DFT results

| Formula | Space group | Method | Result | expt. |
|---|---|---|---|---|
| K$_{2}$ZnSi$_{4}$O$_{10}$ | P2$_{1}$2$_{1}$2$_{1}$, no. 19 | r2SCAN meta-GGA | m$_{e}$* along a 0.50 m0; conduction-band effective mass along c 0.51 m0; m$_{e}$*[010] 0.51 m0 | - |
| indium monosulfide (InS) | P6$_{3}$/mmc, no. 194 | r²SCAN+rVV10 | m$_{e}$* (∥ ab) 0.20 m0; conduction-band effective mass along c 0.16 m0 | InS (orthorhombic, Pnnm): electron mass 0.4 m_e |
| Cs$_{2}$CuBr$_{5}$ | I4mm, no. 107 | r²SCAN+rVV10 | m$_{e}$* (∥ ab) 3.5 m0 | - |
| columbite-type nickel metavanadate | - | r²SCAN+U | conduction-band effective mass along c 3.2 m0; m$_{e}$* along a 3.7 m0; m$_{e}$*[010] 4.5 m0 | - |
| BaHfTe3 | Pnma | r²SCAN+rVV10 | m$_{e}$*[010] 0.29 m0; m$_{e}$* along a 0.71 m0; conduction-band effective mass along c 1.7 m0 | - |
| Er$_{2}$ZrS$_{5}$ | Pnma, no. 62 | r2SCAN meta-GGA | m$_{e}$*[010] 0.51 m0; conduction-band effective mass along c 1.1 m0; m$_{e}$* along a 1.8 m0 | - |
| K$_{3}$BiHg$_{2}$O$_{6}$ | C2/m, no. 12 | r2SCAN meta-GGA | electron effective mass at 4° from [10$\bar{1}$] 0.39 m0; m$_{e}$*[010] 0.80 m0; electron effective mass at 2° from [101] 0.83 m0 | - |
| Dy$_{2}$CdGe$_{4}$O$_{12}$ | P$\bar{1}$, no. 2 | r2SCAN meta-GGA | electron effective mass at 15° from [1$\bar{1}$1] 0.40 m0; electron effective mass at 20° from [10$\bar{1}$] 0.41 m0; electron effective mass at 15° from [110] 0.42 m0 | - |
| Na$_{2}$CdUTe$_{4}$ | P2/m, no. 10 | r²SCAN+rVV10 | m$_{e}$* along a 11 m0; m$_{e}$*[010] 21 m0; out-of-plane (⊥ ab) electron effective mass m* 35 m0 | - |
| C6H13NO2 | P1 | r²SCAN+rVV10 | electron effective mass at 17° from [110] 4.3 m0; electron effective mass at 26° from [1$\bar{1}$1] 27 m0 | - |
| K$_{4}$Ce$_{3}$PuS$_{8}$ | R$\bar{3}$m, no. 166 | r²SCAN+rVV10 | m$_{e}$* (∥ ab) 11 m0 | - |
| Cs3Cr2I9 | R-3c | r²SCAN+U+rVV10 | m$_{e}$* (∥ ab) 11 m0; conduction-band effective mass along c 7.5 m0 | - |
| Li$_{3}$VO$_{4}$·8H$_{2}$O | P1, no. 1 | r²SCAN+rVV10 | m$_{e}$* at 2° from b 11 m0; effective mass of electrons at an angle of 3° to the crystallographic a axis 39 m0 | - |
| Ba$_{2}$Ag$_{2}$ThSe$_{5}$ | C2/m, no. 12 | r²SCAN+rVV10 | electron effective mass at 5° from [10$\bar{1}$] 0.41 m0; m$_{e}$*[010] 0.44 m0; electron effective mass at 16° from [101] 1.5 m0 | - |
| C22H13IO2 | P-1 | r²SCAN+rVV10 | conduction-band effective mass 15° off the ac-plane normal 4.0 m0; electron effective mass at 12° from [1$\bar{1}$1] 7.6 m0; electron effective mass at 9° from [10$\bar{1}$] 14 m0 | - |
| RbNaRuO4 | P21/m | r2SCAN meta-GGA | effective mass of electrons at an angle of 3° to the crystallographic a axis 20 m0; m$_{e}$*[010] 21 m0 | - |
| Cu$_{2}$HfS$_{3}$ | C2/m, no. 12 | r2SCAN meta-GGA | m$_{e}$*[010] 0.41 m0; effective electron mass at 18° to the a* axis 1.1 m0; effective electron mass at 18° to the c direction 2.5 m0 | - |
| LiZnCl$_{3}$ | Cmc2$_{1}$, no. 36 | r²SCAN+rVV10 | m$_{e}$* along a 0.40 m0; conduction-band effective mass along c 0.50 m0; m$_{e}$*[010] 0.61 m0 | - |
| C8H8N2O2 | P-1 | r²SCAN+rVV10 | electron effective mass at 18° from [011] 3.3 m0; electron effective mass at 16° from [1$\bar{1}$0] 8.3 m0; electron effective mass at 25° from [110] 35 m0 | - |
| Rb2CrTiS4 | Fddd | r²SCAN+rVV10 | conduction-band effective mass along c 1.1 m0; m$_{e}$* along a 1.3 m0; m$_{e}$*[010] 3.0 m0 | - |
| BaTiV$_{2}$O$_{8}$ | C2/m, no. 12 | r2SCAN meta-GGA | m$_{e}$*[010] 0.71 m0; effective electron mass at 2° to the a* axis 1.2 m0; effective electron mass at 2° to the c direction 6.6 m0 | - |
| La$_{2}$AgP$_{2}$O | C2/m, no. 12 | r2SCAN meta-GGA | m$_{e}$* at 17° from the ab-plane normal 0.24 m0; m$_{e}$*[010] 0.51 m0; effective mass of electrons at an angle of 17° to the crystallographic a axis 2.1 m0 | - |
| C$_{13}$H$_{15}$BrF$_{4}$N$_{2}$ | Cc, no. 9 | r²SCAN+rVV10 | m$_{e}$* along a 2.8 m0; m$_{e}$*[010] 4.1 m0 | - |
| Cs$_{3}$Zn$_{2}$CoF$_{9}$ | R$\bar{3}$m, no. 166 | r²SCAN+U | m$_{e}$* (∥ ab) 14 m0; conduction-band effective mass along c 10 m0 | - |
| Cs$_{2}$NaAlP$_{2}$ | Ibam, no. 72 | r²SCAN+rVV10 | conduction-band effective mass along c 0.44 m0; m$_{e}$* along a 0.51 m0; m$_{e}$*[010] 1.5 m0 | - |
| CrSb(SeO3)4 | P21/c | r²SCAN+U | electron effective mass at 16° from [10$\bar{1}$] 0.86 m0; m$_{e}$*[010] 0.97 m0; electron effective mass at 16° from [101] 2.9 m0 | - |
| Rb$_{3}$BeF$_{5}$ | I4/mcm, no. 140 | r2SCAN meta-GGA | m$_{e}$* (∥ ab) 0.51 m0; conduction-band effective mass along c 0.49 m0 | - |
| SrAg$_{2}$GeS$_{4}$ | Pmn2$_{1}$, no. 31 | r²SCAN+rVV10 | m$_{e}$* along a 0.21 m0; conduction-band effective mass along c 0.23 m0; m$_{e}$*[010] 0.27 m0 | - |
| La5Tc2O12 | C2/m | r2SCAN meta-GGA | m$_{e}$* along a 10 m0; m$_{e}$*[010] 11 m0 | - |
| C19H16N2O2 | P-1 | r²SCAN+rVV10 | effective mass of electrons at an angle of 3° to the crystallographic a axis 5.9 m0; m$_{e}$* at 23° from the ab-plane normal 43 m0 | - |
| Li$_{4}$FeTeO$_{6}$ | C2, no. 5 | r²SCAN+U | electron effective mass at 3° from [101] 0.56 m0; m$_{e}$*[010] 0.63 m0; electron effective mass at 2° from [10$\bar{1}$] 0.74 m0 | - |
| Ag$_{2}$CdMnBr$_{6}$ | R3, no. 146 | r²SCAN+U+rVV10 | m$_{e}$* (∥ ab) 0.26 m0; conduction-band effective mass along c 0.27 m0 | - |